First-principles data

compound  space group  case  functional  remark  result
hexagonal Ir-Ni compound Ir₃Ni  P6̄m2  -  vdW-DF2  -  mean density of states in a window of roughly ±0.4 eV centred on E_F 1.354 states/eV per atom
orthorhombic Ba₂AgGa₄Ge₃ (barium silver gallium germanide)  C222  -  HISS  -  mean density of states in a window of roughly ±0.4 eV centred on E_F 0.267 states/eV per atom
orthorhombic CaCu₂O₃ (calcium copper oxide)  Pmmn  K on the Ca site (KCa), 1/8 substitution  r2SCAN  -  mean density of states in a window of roughly ±0.4 eV centred on E_F 0.260 states/eV per atom
orthorhombic ordered Sc₂PSe₀.₂₅S₀.₇₅  Fmm2  -  r2SCAN+rVV10  -  mean density of states in a window of roughly ±0.4 eV centred on E_F 0.361 states/eV per atom
UIrGa5  P4/mmm  -  PBEsol+SOC  -  mean density of states in a window of roughly ±0.4 eV centred on E_F 0.821 states/eV per atom
cubic Yb₄As₃ (ytterbium arsenide)  I4̄3d  Sr on the Yb site (SrYb), 1/16 substitution  MS2  -  mean density of states in a window of roughly ±0.4 eV centred on E_F 0.629 states/eV per atom
cubic Cu₆SnO₈ (copper tin oxide)  Fm3̄m  neutral interstitial O (Oᵢ), 30-site supercell  LDA  -  mean density of states in a window of roughly ±0.4 eV centred on E_F 0.532 states/eV per atom
orthorhombic Ti-Nb-W-Ru compound TiNbWRu  Pmmm  -  r2SCAN+SOC  -  mean density of states in a window of roughly ±0.4 eV centred on E_F 0.578 states/eV per atom
RuO2  Pa-3  Ga substituting for Ru, 1 in 8  r2SCAN  -  mean density of states in a window of roughly ±0.4 eV centred on E_F 0.526 states/eV per atom
orthorhombic SrCu₂O₃ (strontium copper oxide)  Cmmm  -  vdW-DF2  -  mean density of states in a window of roughly ±0.4 eV centred on E_F 0.308 states/eV per atom
orthorhombic ordered Sc₇Hf₀.₅Ti₀.₅  Amm2  -  r2SCAN+SOC  -  mean density of states in a window of roughly ±0.4 eV centred on E_F 1.547 states/eV per atom
TiTa6W  Pm-3  Mn substituting for Ti, 1 in 4  r2SCAN  -  mean density of states in a window of roughly ±0.4 eV centred on E_F 0.893 states/eV per atom; spin polarization near the Fermi level 4.13 %; net spin magnetic moment per cell 3.587 μ_B; maximum spin magnetic moment on a single atom 3.492 μ_B
rhombohedral W-Pt compound WPt₅  R32  -  r2SCAN  -  mean density of states in a window of roughly ±0.4 eV centred on E_F 0.820 states/eV per atom
cubic Cu-In compound Cu₇In  Fm3̄m  -  r2SCAN  -  mean density of states in a window of roughly ±0.4 eV centred on E_F 0.257 states/eV per atom
tetragonal USbTe  P4/nmm  Bi on the Te site (BiTe), 1/8 substitution  PBEsol  -  mean density of states in a window of roughly ±0.4 eV centred on E_F 2.166 states/eV per atom; spin polarization near the Fermi level 85.19 %; net spin magnetic moment per cell 19.44 μ_B; maximum spin magnetic moment on a single atom 2.277 μ_B
Ca3Mg7In4  P-1  Ba substituting for Ca (18-fold site), 1 in 6  LDA  -  mean density of states in a window of roughly ±0.4 eV centred on E_F 0.513 states/eV per atom
cubic Cr-Rh compound CrRh₃  Pm3̄m  As on the Rh site (AsRh), 1/24 substitution  GAM  doubtful  mean density of states in a window of roughly ±0.4 eV centred on E_F 1.044 states/eV per atom; spin polarization near the Fermi level 32.13 %; maximum spin magnetic moment on a single atom 2.558 μ_B
orthorhombic Ca-Ga compound CaGa₄  Fmmm  -  HSE06  -  mean density of states in a window of roughly ±0.4 eV centred on E_F 0.182 states/eV per atom
tetragonal Ba-Mg-Au compound BaMg₂Au₂  I4/mmm  neutral Mg vacancy (VMg), 25-site supercell  r2SCAN  -  mean density of states in a window of roughly ±0.4 eV centred on E_F 0.468 states/eV per atom
D022 NbAl3  I4/mmm  Co substituting for Al (site 2 of 2), 1 in 27  HSE12  -  mean density of states in a window of roughly ±0.4 eV centred on E_F 0.192 states/eV per atom; spin polarization near the Fermi level -5.87 %; maximum spin magnetic moment on a single atom 2.046 μ_B
orthorhombic Ti₃MoCo₂Si₃ (titanium molybdenum cobalt silicide)  Amm2  -  PBEsol  -  mean density of states in a window of roughly ±0.4 eV centred on E_F 0.566 states/eV per atom
orthorhombic Hf-Zr-Sn compound HfZrSn  Pnma  -  PBEsol  -  mean density of states in a window of roughly ±0.4 eV centred on E_F 0.799 states/eV per atom; arithmetic mean of the Voigt and Reuss shear moduli 56.16 GPa; Young's modulus (Voigt–Reuss–Hill average) 145.7 GPa; Poisson's ratio (Hill) 0.297; longitudinal wave speed c_L in a polycrystal 4.389 km s⁻¹; isotropic aggregate V_S 2.359 km s⁻¹
rhombohedral Sc-Ag-Cu-Al compound Sc₄Ag₂CuAl  R3̄m  neutral Sc vacancy (VSc) (8-fold site), 32-site supercell  WC  -  mean density of states in a window of roughly ±0.4 eV centred on E_F 0.898 states/eV per atom
rhombohedral Ti-W-Mo-Al compound TiW₂Mo₄Al  R3̄m  neutral W-on-Ti antisite defect (WTi), 32-site supercell  SG4  -  mean density of states in a window of roughly ±0.4 eV centred on E_F 0.771 states/eV per atom